{"formula": "reaction Rh(Me-amd)(CO)2* → Rh(Me-amd)(CO)* + CO* on Rh(111) precovered with 10.2 Si per nm²", "case": "1.57 nm² cell, Me-amd: N,N'-dimethylacetamidinate", "xc": "r2SCAN+rVV10//rev-vdW-DF2", "remark": "the same calculation in rev-vdW-DF2 missed its lab check on clean surfaces' barriers; the barrier may be too high, as the path starts above the reactants' lowest state; the slab's lower magnetic state isn't used", "energy of the activated complex relative to the reactant in the gas phase [eV]": -3.23}
{"formula": "the reaction TiCpCl3* → Ti(cyclo[CCHCHCHCH])Cl3* + H* on Al-terminated Al3Ti(110) precovered with 2.9 CH3CH(CH2)CH3 per nm²", "case": "1.4 nm² cell", "xc": "RPBE//rev-vdW-DF2", "remark": "the layer rearranges into a higher form than its reference, and a lower one may exist; the search may have missed a lower arrangement of the layer; any barrier to entering the layer is left out", "energy of the activated complex relative to the reactant in the gas phase [eV]": 2.96}
{"formula": "CH3CH2I* → CH2CH2I* + H* on Ru(0001) precovered with 2.9 CH2CHCH2/nm²", "case": "surface cell area 1.02 nm²", "xc": "optB88-vdW//rev-vdW-DF2", "remark": "the same calculation in rev-vdW-DF2 missed its lab check on clean surfaces' barriers; any barrier to entering the layer is left out", "energy of the activated complex relative to the reactant in the gas phase [eV]": -0.12}
{"formula": "elementary step *CH3CH(CH3)OH → *CH3CH(CH3)O + *H on Ir(111) in the presence of 1.9 adsorbed MeCp per nm²", "case": "surface cell area 1.61 nm²", "xc": "rev-vdW-DF2", "remark": "this method missed its lab check on clean surfaces' barriers; any barrier to entering the layer is left out", "energy of the activated complex relative to the reactant in the gas phase [eV]": -0.05}
{"formula": "reaction Mo(PhEt)2* → Mo(PhEt)* + PhEt* on Mo(110) precovered with 4.6 O per nm²", "case": "1.75 nm² cell, PhEt: ethylbenzene", "xc": "RPBE//rev-vdW-DF2", "remark": "the path may rise further; any barrier to entering the layer is left out; only an estimate, as no saddle converged", "energy of the activated complex relative to the reactant in the gas phase [eV]": 1.49}
{"formula": "the reaction EtCpH* → (EtCp)* + H* on Ni/Si-terminated NiSi(111) precovered with 1.9 (EtCp) per nm²", "case": "1.54 nm² cell, EtCpH: 1-ethylcyclopentadiene", "xc": "rev-vdW-DF2", "remark": "this method missed its lab check on clean surfaces' barriers; any barrier to entering the layer is left out", "energy of the activated complex relative to the reactant in the gas phase [eV]": -1.21}
{"formula": "SiH2I2(ads) → SiHI2(ads) + H(ads) on Ti5Si3(0001) with mixed Si/Ti termination", "xc": "RPBE//rev-vdW-DF2", "remark": "the program warned about an electronic state; the barrier may be too low, as DFT didn't follow the whole path; it probably has a faster way to split", "energy of the activated complex relative to the reactant in the gas phase [eV]": -1.47}
{"formula": "the reaction SiHCl3* → SiHCl2* + Cl* on Si-terminated TaSi2(10-12) precovered with 17.7 Ta per nm²", "case": "1.53 nm² cell", "xc": "r2SCAN+rVV10//rev-vdW-DF2", "remark": "the same calculation in rev-vdW-DF2 missed its lab check on clean surfaces' barriers; the layer has a lower arrangement that the search missed; the saddle is mainly another motion than the bond's breaking; further bonds break past the saddle", "energy of the activated complex relative to the reactant in the gas phase [eV]": -1.03}
{"formula": "elementary step Co(CH2CHCH2)(CO)3* → Co(CO)3* + CH2CHCH2* over the Si termination of CoSi2(111) in the presence of preadsorbed hydrogen (8.1 atoms/nm²)", "case": "surface cell area 1.49 nm²", "xc": "r2SCAN+rVV10//rev-vdW-DF2", "remark": "the same calculation in rev-vdW-DF2 missed its lab check on clean surfaces' barriers; the layer has a lower arrangement that the search missed; a lower path may have been missed; any barrier to entering the layer is left out", "energy of the activated complex relative to the reactant in the gas phase [eV]": -0.67}